DFT results

Calculations on gaseous Ru(NH2)F4 with ωB97X-D3(BJ) yield a dipole moment of 4.13 D.
Calculations on gaseous TeH(NHtBu) (name: (tert-butylamido)hydridotellurium) with ωB97M-V without VV10//ωB97X-D3(BJ) yield a dipole moment of 1.25 D.
With ωB97X-D3(BJ), we obtain for gaseous IrH(C2H5)I(PF3)3 a dipole moment of 3.29 D.
Calculations on gaseous Mo(PH2)F5 with ωB97X-D3(BJ) yield a dipole moment of 2.41 D.
Calculations on gaseous Mo(CH3CH2O)F5 with ωB97X-D3(BJ) yield a dipole moment of 5.24 D.
With ωB97M-V without VV10//ωB97X-D3(BJ), we obtain for gaseous CoCp(CO)(py) (name: carbonyl(cyclopentadienyl)(pyridine)cobalt) (remark: a ground state's spin is unsure) a dipole moment of 6.45 D.
With rev-vdW-DF2, we obtain for gaseous Ni(C14H20Si2) (C14H20Si2 has SMILES C[Si](C)(c1ccc[cH-]1)[Si](C)(C)[c-]1cccc1) (corresponding to the crystal of space group P21/c with a primitive cell of 8 formula units) a dipole moment of 0.05 D and a mean Ni-C bond length of 2.169 Å.
Calculations on gaseous Sn(C2H5)3(CH3) with ωB97X-D3(BJ) yield a dipole moment of 0.09 D.
With ωB97X-D3(BJ), we obtain for gaseous Nb(OH)4F a dipole moment of 0.13 D.
Calculations on gaseous TeMe(NEt2) (name: (diethylamido)(methyl)tellurium) with ωB97M-V without VV10//ωB97X-D3(BJ) yield a dipole moment of 1.41 D.
Calculations on gaseous Re(C12H21N2)O3 (C12H21N2 has SMILES Cc1c(C(C)(C)C)n[n-]c1C(C)(C)C) (corresponding to the crystal of space group P21/c with a primitive cell of 4 formula units) with rev-vdW-DF2 yield a dipole moment of 7.33 D, a mean Re-O bond length of 1.732 Å and a mean Re-N bond length of 2.091 Å.
With ωB97X-D3(BJ), we obtain for gaseous Nb(GeH2F)F4 a dipole moment of 2.91 D.
Calculations on gaseous Si(CH3)3(OCH(CH2N(CH3)2)(CH3)) with ωB97X-D3(BJ) yield a dipole moment of 1.81 D.
With ωB97X-D3(BJ), we obtain for gaseous Rh(C2H5)(CO)4 a dipole moment of 0.24 D.
Calculations on gaseous WCl5(py) (name: pentachloro(pyridine)tungsten) with ωB97M-V without VV10//ωB97X-D3(BJ) yield a dipole moment of 7.56 D.
With ωB97M-V without VV10//ωB97X-D3(BJ), we obtain for gaseous AsMe2(NEt2) (name: (diethylamino)dimethylarsine) a dipole moment of 0.92 D.
Calculations on gaseous BMe2Ph (name: dimethyl(phenyl)borane) with ωB97M-V without VV10//ωB97X-D3(BJ) yield a dipole moment of 0.39 D.
With ωB97X-D3(BJ), we obtain for gaseous CH3N(CH3)Si(N(CH3)2)(SiHF2)N(CH3)CH3 a dipole moment of 3.45 D.
With ωB97X-D3(BJ), we obtain for gaseous IrO(EtCp)(CO) a dipole moment of 5.57 D.
With ωB97X-D3(BJ), we obtain for gaseous Ta(CH3O)3(NH2)2 a dipole moment of 1.67 D.
Calculations on gaseous Cu(CH3CH2O) with ωB97X-D3(BJ) yield a dipole moment of 4.18 D.
With ωB97X-D3(BJ), we obtain for gaseous IrH2(CH3)(PF3)3 a dipole moment of 0.91 D.
Calculations on gaseous RuH4F with ωB97X-D3(BJ) yield a dipole moment of 1.91 D.
With ωB97X-D3(BJ), we obtain for gaseous Hf(N(CH3)2)2CpI a dipole moment of 3.75 D.